ferroelectric orthorhombic hafnium oxide, Si replacing Hf (SiHf), charge +1, spin 1/2, about C1 symmetry, nucleus: Hf with 7 O at 2.01 to 2.48 Å, 2.48 Å from the atom with the most spin by r2SCAN on HSE06 geometries (remark: the electron may be partly the host's own; the isotropic part lacks core polarization) -> ¹⁷⁷Hf isotropic hyperfine parameter a_iso -4.04 MHz, ¹⁷⁷Hf anisotropic hyperfine parameter b (A∥ = a + 2b) 0.13 MHz